crystal	space group	method	remark	average Ir-site bond length (12 nearest neighbors) [angstrom]
Ir4PtNi	Pm	DFT-r2SCAN	-	2.704
Ti2IrAl5	C2/m	DFT-r2SCAN	-	2.787
FeIr3Pd3	Cm	DFT-PBEsol	not the ground state	2.696
TiMo3W2PtIr	Pm	DFT-r2SCAN	-	2.783
Co2IrPd	P21/m	DFT-PBEsol	-	2.660
Co3IrNi2	P2/m	DFT-r2SCAN	-	2.554